Computed values

At the r2SCAN meta-GGA level, an O atom (bonded to 1 In and 2 Ga; 3.82 Å from the defect) at interstitial H (charge +1; as a hydroxyl; nearest metals Ga at 2.3 Å, Ga at 2.5 Å, In at 2.5 Å, Ga at 2.6 Å and Ga at 3.0 Å) in a-InGaO (In:Ga = 1:5) (remark: such values missed their lab check; a learned potential made the glass) shows a quadrupole coupling C_Q of ¹⁷O of 5.45 MHz and a field-gradient asymmetry η of 0.76.

At the HSE06 on r2SCAN geometries level, an O atom (bonded to 2 Ga and 1 Zn; 3.02 Å from the defect) at interstitial H (charge -1; as H on metal; nearest metals In at 1.7 Å, Ga at 1.8 Å, Ga at 2.5 Å, Zn at 3.1 Å and Ga at 3.4 Å) in a-In–Ga–Zn–O with cation ratio In:Ga:Zn = 1:2:1 (remark: such values missed their lab check; a learned potential made the glass; usually not the lowest form at this charge; includes a lasting rearrangement of the glass) shows a quadrupole coupling C_Q of ¹⁷O of 5.68 MHz.

According to r2SCAN meta-GGA, an O atom (bonded to 1 In and 2 Zn; 3.36 Å from the defect) at interstitial H (charge +1; as a hydroxyl; nearest metals Zn at 2.4 Å, In at 2.6 Å, Zn at 2.8 Å, Ga at 3.2 Å and Ga at 3.4 Å) in a-In–Ga–Zn–O with cation ratio In:Ga:Zn = 3:2:1 (remark: such values missed their lab check; a learned potential made the glass) has a quadrupole coupling C_Q of ¹⁷O of 3.35 MHz and a field-gradient asymmetry η of 0.77.

According to HSE06 on r2SCAN geometries, an O atom (bonded to 2 In and 1 Ga; 2.60 Å from the defect) at an O vacancy (charge 0; the missing O was bonded to 3 Ga; nearest metals Ga at 1.4 Å, Ga at 1.9 Å, Ga at 2.3 Å, In at 3.4 Å and Ga at 3.7 Å) in a-InGaO (In:Ga = 1:1) (remark: such values missed their lab check; a learned potential made the glass; the sign means little, as η is near 1) has a quadrupole coupling C_Q of ¹⁷O of 4.95 MHz.

At the r2SCAN with semicore states level, an O atom (bonded to 3 In at 2.04 to 2.09 Å) in a-InZnO (In:Zn = 5:1) (quenched, defect-free, sample ID 5) (remark: such values missed their lab check; a learned potential made the glass) shows a quadrupole coupling C_Q of ¹⁷O of 5.15 MHz.

At the LAK on r2SCAN geometries level, an O atom (neighbours In at 2.19 Å (which has 6 O), In at 2.20 Å (5 O), In at 2.25 Å (6 O), In at 2.30 Å (6 O); 2.02 Å from the defect) at an O vacancy (charge +2; the missing O was bonded to 2 In and 2 Ga; nearest metals Ga at 2.3 Å, Ga at 2.3 Å, In at 2.4 Å, In at 2.4 Å and In at 3.6 Å) in a-InGaO (In:Ga = 2:1) (remark: such values missed their lab check; a learned potential made the glass) shows a quadrupole coupling C_Q of ¹⁷O of 3.21 MHz and a field-gradient asymmetry η of 0.83.

According to r2SCAN meta-GGA, an O atom (bonded to 1 In and 2 Ga; 2.81 Å from the defect) at an O vacancy holding one H (charge -1; as H on metal; the missing O was bonded to 3 Ga; nearest metals Ga at 1.9 Å, Ga at 2.1 Å, Ga at 2.4 Å, Ga at 2.7 Å and Ga at 3.4 Å) in a-InGaO (In:Ga = 1:2) (remark: such values missed their lab check; a learned potential made the glass; it may ionize in a larger cell; metals trap two of the electrons, and in HSE06 such forms are almost never as stable as charge +1) has a quadrupole coupling C_Q of ¹⁷O of 5.24 MHz and a field-gradient asymmetry η of 0.39.

At the r2SCAN with semicore states level, an O atom (bonded to 2 Ga and 1 Zn at 1.82 to 1.95 Å) in a-GaZnO (Ga:Zn = 2:1) (quenched, defect-free, sample ID 6) (remark: such values missed their lab check; a learned potential made the glass) shows a quadrupole coupling C_Q of ¹⁷O of 4.86 MHz.

At the LAK on r2SCAN geometries level, an O atom (bonded to 2 Ga and 1 Zn; 2.63 Å from the defect) at an O vacancy holding one H (charge -1; as H on metal; the missing O was bonded to 2 Ga and 1 Zn; nearest metals Ga at 1.4 Å, Ga at 2.0 Å, Zn at 2.0 Å, Ga at 3.3 Å and Ga at 3.5 Å) in amorphous Ga-Zn oxide (Ga:Zn = 1:1) (remark: such values missed their lab check; a learned potential made the glass; metals trap two of the electrons; includes a lasting rearrangement of the glass) shows a quadrupole coupling C_Q of ¹⁷O of 5.29 MHz.

At the LAK on r2SCAN geometries level, an O atom (bonded to 2 In and 2 Zn; 2.76 Å from the defect) at interstitial H (charge -1; as H on metal; nearest metals Zn at 1.7 Å, Zn at 1.8 Å, Zn at 2.8 Å, Zn at 3.1 Å and In at 3.5 Å) in a-InZnO (In:Zn = 1:1) (remark: such values missed their lab check; a learned potential made the glass; usually not the lowest form at this charge) shows a quadrupole coupling C_Q of ¹⁷O of 1.24 MHz.

According to HSE06 on r2SCAN geometries, an O atom (bonded to 2 In and 1 Zn; 3.72 Å from the defect) at interstitial H (charge -1; as a hydroxyl; nearest metals Zn at 2.5 Å, Zn at 2.6 Å, Zn at 2.6 Å, In at 2.7 Å and In at 2.8 Å) in amorphous In-Zn oxide (In:Zn = 2:1) (remark: such values missed their lab check; a learned potential made the glass; it may ionize in a larger cell; metals trap two of the electrons, and in HSE06 such forms are almost never as stable as charge +1) has a quadrupole coupling C_Q of ¹⁷O of 5.22 MHz.

According to r2SCAN meta-GGA, an O atom (bonded to 2 In and 1 Ga; 2.99 Å from the defect) at an O vacancy holding one H (charge +1; as H on metal; the missing O was bonded to 3 In; nearest metals In at 2.0 Å, In at 2.1 Å, In at 2.3 Å, Zn at 2.8 Å and Ga at 3.3 Å) in a-In–Ga–Zn–O with cation ratio In:Ga:Zn = 3:1:1 (remark: such values missed their lab check; a learned potential made the glass; includes a lasting rearrangement of the glass) has a quadrupole coupling C_Q of ¹⁷O of 4.68 MHz and a field-gradient asymmetry η of 0.68.

At the r2SCAN meta-GGA level, an O atom (bonded to 3 In and 1 Zn; 3.51 Å from the defect) at an O vacancy (charge +2; the missing O was bonded to 4 Zn; nearest metals Zn at 2.0 Å, Zn at 2.1 Å, Zn at 2.1 Å, Zn at 2.3 Å and Ga at 3.3 Å) in amorphous In-Ga-Zn oxide (In:Ga:Zn = 5:1:6) (remark: such values missed their lab check; a learned potential made the glass; the sign means little, as η is near 1) shows a quadrupole coupling C_Q of ¹⁷O of 2.41 MHz and a field-gradient asymmetry η of 0.95.

At the HSE06 on r2SCAN geometries level, an O atom (bonded to 1 In and 3 Zn; 3.61 Å from the defect) at interstitial H (charge -1; as a hydroxyl; nearest metals Zn at 2.4 Å, Zn at 2.4 Å, Zn at 2.7 Å, Zn at 2.7 Å and Zn at 3.0 Å) in a-InZnO (In:Zn = 1:5) (remark: such values missed their lab check; a learned potential made the glass; it may ionize in a larger cell; metals trap two of the electrons, and in HSE06 such forms are almost never as stable as charge +1; includes a lasting rearrangement of the glass) shows a quadrupole coupling C_Q of ¹⁷O of 2.80 MHz.

At the r2SCAN with semicore states level, an O atom (bonded to 2 In and 2 Zn at 2.01 to 2.24 Å) in amorphous In-Zn oxide (In:Zn = 1:2) (defect-free, quenched sample 3) (remark: such values missed their lab check; a learned potential made the glass) shows a quadrupole coupling C_Q of ¹⁷O of -1.39 MHz.

According to HSE06 on r2SCAN geometries, an O atom (bonded to 3 Ga; 3.07 Å from the defect) at an O vacancy (charge 0; the missing O was bonded to 3 Ga; nearest metals Ga at 1.5 Å, Ga at 1.6 Å, Ga at 2.1 Å, Ga at 3.2 Å and Ga at 3.4 Å) in amorphous Ga2O3 (a-Ga2O3) (remark: such values missed their lab check; a learned potential made the glass) has a quadrupole coupling C_Q of ¹⁷O of 5.33 MHz.

At the HSE06 on r2SCAN geometries level, an O atom (bonded to 3 In; to 3 In and 1 Zn without the defect; 2.45 Å from the defect) at an O vacancy (charge +2; the missing O was bonded to 3 In and 1 Zn; nearest metals In at 2.1 Å, In at 2.4 Å, In at 2.7 Å, Zn at 2.8 Å and Zn at 3.4 Å) in a-In–Ga–Zn–O with cation ratio In:Ga:Zn = 2:1:3 (remark: such values missed their lab check; a learned potential made the glass; includes a lasting rearrangement of the glass) shows a quadrupole coupling C_Q of ¹⁷O of 3.93 MHz.

At the LAK on r2SCAN geometries level, an O atom (bonded to 4 In; 2.39 Å from the defect) at interstitial H (charge -1; as H on metal; nearest metals In at 2.0 Å, In at 2.1 Å, In at 2.1 Å, In at 2.4 Å and In at 4.0 Å) in a-InGaO (In:Ga = 3:1) (remark: such values missed their lab check; a learned potential made the glass; usually not the lowest form at this charge) shows a quadrupole coupling C_Q of ¹⁷O of -1.69 MHz.

According to LAK on r2SCAN geometries, an O atom (bonded to 1 Ga and 2 Zn; 3.17 Å from the defect) at an O vacancy with one H 2.1 Å away (charge -1; as H on metal; the missing O was bonded to 3 Ga; the metals nearest to the vacant site are Ga at 1.5 Å, Ga at 1.6 Å, Ga at 2.1 Å, Ga at 3.2 Å and Zn at 3.3 Å) in a-GaZnO (Ga:Zn = 5:1) (remark: such values missed their lab check; a learned potential made the glass; metals trap two of the electrons) has a quadrupole coupling C_Q of ¹⁷O of 4.73 MHz.

According to LAK on r2SCAN geometries, an O atom (neighbours Ga at 1.78 Å (which has 4 O), Zn at 1.98 Å (4 O), In at 2.08 Å (6 O); 3.25 Å from the defect) at an O vacancy with one H 3.4 Å away (charge -1; as H on metal; the missing O was bonded to 2 Ga and 2 Zn; the metals nearest to the vacant site are Zn at 1.3 Å, Zn at 1.6 Å, Ga at 2.3 Å, In at 2.8 Å and Ga at 3.2 Å) in amorphous InGaZnO4 (cooled at 3 K/ps) (remark: such values missed their lab check; a learned potential made the glass; it may ionize in a larger cell; metals trap two of the electrons, and in HSE06 such forms are almost never as stable as charge +1) has a quadrupole coupling C_Q of ¹⁷O of 4.42 MHz and a field-gradient asymmetry η of 0.51.

At the LAK on r2SCAN geometries level, an O atom (of a hydroxyl; neighbours Ga at 2.00 Å (which has 5 O), Zn at 2.10 Å (4 O), Zn at 2.15 Å (3 O); H at 0.987 Å; 0.99 Å from the defect) at interstitial H (charge -1; as a hydroxyl; nearest metals Zn at 2.6 Å, Zn at 2.6 Å, Zn at 2.6 Å, Ga at 2.6 Å and Zn at 2.8 Å) in a-In–Ga–Zn–O with cation ratio In:Ga:Zn = 1:3:6 (remark: such values missed their lab check; a learned potential made the glass; it may ionize in a larger cell; metals trap two of the electrons, and in HSE06 such forms are almost never as stable as charge +1; includes a lasting rearrangement of the glass) shows a quadrupole coupling C_Q of ¹⁷O of -5.74 MHz and a field-gradient asymmetry η of 0.66.

At the r2SCAN meta-GGA level, an O atom (bonded to 2 In and 1 Ga; 3.76 Å from the defect) at interstitial H (charge -1; as H on metal; nearest metals In at 1.8 Å, Ga at 1.9 Å, Ga at 2.7 Å, Ga at 3.2 Å and In at 3.2 Å) in a-In–Ga–Zn–O with cation ratio In:Ga:Zn = 2:1:1 (remark: such values missed their lab check; a learned potential made the glass; the structure isn't a minimum in HSE06; usually not the lowest form at this charge; includes a lasting rearrangement of the glass) shows a quadrupole coupling C_Q of ¹⁷O of 4.46 MHz and a field-gradient asymmetry η of 0.75.

At the LAK on r2SCAN geometries level, an O atom (bonded to 2 Ga and 1 Zn; to 1 In, 1 Ga and 1 Zn without the defect; 3.40 Å from the defect) at an O vacancy with one H 3.9 Å away (charge -1; as H on metal; the missing O was bonded to 1 In, 2 Ga and 1 Zn; the metals nearest to the vacant site are Zn at 1.5 Å, Ga at 1.8 Å, Ga at 2.1 Å, Zn at 2.6 Å and In at 3.6 Å) in amorphous In-Ga-Zn oxide (In:Ga:Zn = 2:3:1) (remark: such values missed their lab check; a learned potential made the glass; metals trap two of the electrons, and in HSE06 such forms are almost never as stable as charge +1) shows a quadrupole coupling C_Q of ¹⁷O of 4.71 MHz.

According to r2SCAN meta-GGA, an O atom (bonded to 3 Ga and 1 Zn; to 2 Ga and 1 Zn without the defect; 2.30 Å from the defect) at an O vacancy holding one H (charge -1; as H on metal; the missing O was bonded to 1 In and 2 Ga; nearest metals In at 1.8 Å, Ga at 1.8 Å, Ga at 2.4 Å, Ga at 3.2 Å and Ga at 3.3 Å) in a-In–Ga–Zn–O with cation ratio In:Ga:Zn = 1:4:1 (remark: such values missed their lab check; a learned potential made the glass; metals trap two of the electrons, and in HSE06 such forms are almost never as stable as charge +1) has a quadrupole coupling C_Q of ¹⁷O of -3.08 MHz and a field-gradient asymmetry η of 0.36.